Computed values

rock-salt CaS / DFT (PBEsol) / lattice constant a: 5.639 angstrom / mass per unit volume: 2.672 g/cm^3 / mean nearest-neighbor separation: 2.819 angstrom / avg. distance from Ca to its 6 NNs: 2.819 angstrom [experimental value: a = 5.69 Å (cubic), density 2.594 g/cm³ (NaCl type, powder, 299 K, X-ray diffraction)]
cubic KCaF3 / DFT (PBEsol) / compression modulus: 53 GPa
tetragonal Ca1 O3 Zn2 in I4/mmm / r2SCAN meta-GGA / calculated direct band gap: 2.443 eV
rhombohedral NaN3, at 1.5 GPa / DFT-LDA / calculated direct band gap: 4.262 eV